[transition-state theory on RPBE//r2SCAN+rVV10] 2×1-reconstructed Si(100) surface with each dimer atom capped by a single hydrogen atom, reaction Si-H* + SiHCl3 → Si-Cl* + SiH2Cl2 (ligand's swap with surface hydrogen), cell area 1.18 nm² (remark: not checked against measurements): log10 of the rate of crossing the barrier in s⁻¹ (from the gas at 1 Torr, per free site, 100 °C) = -26.8, log10 of the rate of crossing the barrier in s⁻¹ (from the gas at 1 Torr, per free site, 200 °C) = -20.8, log10 of the rate of crossing the barrier in s⁻¹ (from the gas at 1 Torr, per free site, 300 °C) = -16.9, log10 of the rate of crossing the barrier in s⁻¹ (from the gas at 1 Torr, per free site, 400 °C) = -14.1